First-principles data

Within WC, a (1 1 0) slab of Hf2TiC2O (I4/mmm) (4.5 Å thick film) is found to have a work function of 2.61 eV.

In the lab, AlN (wurtzite, P63mc) shows an electron affinity of 1.9 eV (298 K). A (10-10) slab of aluminium nitride (10.8 Å thick film) was studied in r²SCAN, where its electron affinity equals 2.69 eV.

Within PBE+D4, a neutral tellurium-on-antimony antisite defect (TeSb) (site 1 of 3) in BiSb3SeTe5 (Cm) (30-atom supercell, elemental reference states) (remark: doubtful: it includes the strain energy of another functional's geometry) is found to have a defect formation energy of 0.86 eV.

AgAu2In (F222) was studied in DFT-LDA (remark: doubtful: it includes the strain energy of another functional's geometry), where its energy of mixing from Au3In and Ag3In in the I4/mmm structure equals -35.59 meV/atom.

Within GGA-PBE, titanium(III) nitride is found to have a density of states within about 0.4 eV of the Fermi level of 0.420 states/eV per atom.

Ga3AsSb2 (P3m1) was studied in GGA-PBE (remark: doubtful: it includes the strain energy of another functional's geometry), where its energy of formation equals -0.19 eV/atom.

HfMoCN (P3m1) was studied in MACE-MPA-0 (machine-learned potential), where its shear modulus (Hill average) equals 94.59 GPa, its Young's modulus (Hill average) equals 253.0 GPa, its elastic constant C11 equals 432.1 GPa, its elastic constant C12 equals 162.9 GPa, its elastic constant C13 equals 142.3 GPa and its elastic constant C33 equals 585.9 GPa.

A (1 0 0) slab of WMo3C4 (Imm2) (4.3 Å thick film) was studied in GGA-PBEsol, where its work function equals 4.37 eV.

In the lab, bulk SiC (3C, F-43m) shows a band gap of 2.39 eV (298 K). Within PBE+D3(BJ), a (1 1 0) slab of zinc-blende carborundum (film thickness: 9.2 Å, termination: H) is found to have a calculated band gap of 2.01 eV.

A sheet of AgGaBr4 (C2/m) (1 layer) was studied in PBE+D3(BJ), where its energy of formation equals -0.72 eV/atom.

Within rev-vdW-DF2, SnGeSbGaTe5 (P3m1) (remark: doubtful: it includes the strain energy of another functional's geometry) is found to have an energy of formation of -0.17 eV/atom.

A (001) surface slab of zirconium(IV) carbide (~9 Å thick, outermost Zr replaced by Mo) was studied in GGA-PBEsol, where its mean distance to the nearest neighbour equals 2.110 Å, its height between the outermost atoms equals 6.744 Å and its distance from a replaced site to the nearest atom of the rest of the film equals 1.961 Å.